DFT results

Formula	Symmetry	System	Method	Remark	¹⁷O isotropic hyperfine coupling constant [MHz]	Electron–nuclear dipolar coupling constant T for ¹⁷O (A∥ = A_iso + 2T) [MHz]	e²qQ/h for ¹⁷O [MHz]	Voronoi spin population of the atom [electrons]
monoclinic ZrO2	P21/c	Ni on Zr's site, charge 0, spin 1, about C1 symmetry, nucleus: O with 1 Ni at 2.10 Å and 3 Zr at 2.10 to 2.22 Å, 2.1 Å from the atom with the most spin	DD-PBE0 on HSE06 geometries	a lower, rearranged state exists	-26.6	-6.29	-1.93	0.073